[r2SCAN] amorphous InGaZnO4, O atom (neighbours Ga at 1.95 Å (which has 5 O), Zn at 2.01 Å (5 O), Zn at 2.06 Å (3 O), Zn at 2.07 Å (4 O), In at 2.42 Å (6 O); 2.46 Å from the defect) at an O vacancy holding two H (charge +1; as two H on metals; the missing O was bonded to 1 Ga and 3 Zn; nearest metals Zn at 1.8 Å, Zn at 1.9 Å, Zn at 2.6 Å, Ga at 3.1 Å and In at 3.4 Å) (remark: a learned potential made the glass; the structure isn't a minimum in HSE06; this form is never the stable one in HSE06): net s spin on the atom (in its PAW sphere) = 0.004 electrons, net p spin on the atom (in its PAW sphere) = 0.107 electrons
[r2SCAN] a-Ga-Zn-O (cation ratio Ga:Zn = 1:1), Ga atom (neighbours O at 1.86, 1.87, 1.91 and 2.01 Å; nearest metal Zn at 2.91 Å; 5.91 Å from the defect) at an O vacancy holding one H (charge 0; as H on metal; the missing O was bonded to 2 Ga and 1 Zn; nearest metals Ga at 1.8 Å, Zn at 2.0 Å, Ga at 2.9 Å, Zn at 3.0 Å and Zn at 3.1 Å) (remark: a learned potential made the glass; this form is never the stable one in HSE06): net s spin on the atom (in its PAW sphere) = 0.003 electrons, net p spin on the atom (in its PAW sphere) = 0.002 electrons, net d spin on the atom (in its PAW sphere) = 0.001 electrons
[r2SCAN] a-Ga-Zn-O (cation ratio Ga:Zn = 2:1), O atom (neighbours Ga at 1.89 Å (which has 4 O), Ga at 1.90 Å (3 O), Ga at 2.05 Å (6 O), Ga at 2.34 Å (5 O); 3.51 Å from the defect) at an O vacancy holding one H (charge 0; as H on metal; the missing O was bonded to 3 Ga; nearest metals Ga at 1.6 Å, Ga at 2.1 Å, Ga at 2.1 Å, Zn at 3.4 Å and Ga at 3.5 Å) (remark: a learned potential made the glass; this form is never the stable one in HSE06): net s spin on the atom (in its PAW sphere) = 0.004 electrons, net p spin on the atom (in its PAW sphere) = 0.041 electrons
[r2SCAN] a-In–Ga–Zn–O with cation ratio In:Ga:Zn = 2:1:1, O atom (neighbours Ga at 2.02 Å (which has 6 O), In at 2.14 Å (4 O), In at 2.27 Å (5 O), In at 2.32 Å (4 O); 2.91 Å from the defect) at an O vacancy (charge +1; the missing O was bonded to 4 In; nearest metals In at 1.9 Å, In at 2.3 Å, In at 2.5 Å, In at 2.7 Å and In at 3.6 Å) (remark: a learned potential made the glass; this form is never the stable one in HSE06): net s spin on the atom (in its PAW sphere) = 0.004 electrons, net p spin on the atom (in its PAW sphere) = 0.043 electrons
[LAK on r2SCAN geometries] a-In–Ga–Zn–O with cation ratio In:Ga:Zn = 1:1:2, In atom (neighbours O at 2.10, 2.10, 2.27 and 2.32 Å; nearest metal Zn at 2.84 Å; 1.92 Å from the defect) with the most spin in its sphere at an O vacancy (charge +1; the missing O was bonded to 1 In and 3 Zn; nearest metals Zn at 1.9 Å, In at 1.9 Å, Zn at 2.3 Å, Zn at 2.5 Å and Zn at 3.5 Å) (remark: a learned potential made the glass; this form is never the stable one in HSE06): net s spin on the atom (in its PAW sphere) = 0.114 electrons, net p spin on the atom (in its PAW sphere) = 0.083 electrons, net d spin on the atom (in its PAW sphere) = 0.004 electrons